Q: What does HSE06 hybrid DFT give for the O7 P2 Pt1 (001) surface (space group P2₁/c) (top layer half a plane of O, then O, P, PO₂, half a plane of O and O, from the bulk band edges)?
A: The E_vac − E_CBM is 8.04 eV.